DFT results

W3Mo (space group Cmmm), (010) surface, 4.5 Å film by LDA (remark: doubtful: it includes the strain energy of another functional's geometry) -> E_surf 3.40 J/m^2
Ag(111) slab (space group Fm-3m), film thickness 21.5 Å by PET-MAD-S 1.6 (machine-learned potential) -> E_surf 0.92 J/m^2; vs expt.: Ag (Fm-3m): mean surface energy = 1.14 J/m² (crystal-vapour)
tetragonal TlInSe2 (space group I4/mcm), (101) surface, 7.8 Å film by GGA-PBEsol -> E_surf 0.47 J/m^2
HfZrTiN3(010) slab (space group Imm2), film thickness 4.4 Å by GGA-PBE (remark: doubtful: it includes the strain energy of another functional's geometry) -> E_surf 1.43 J/m^2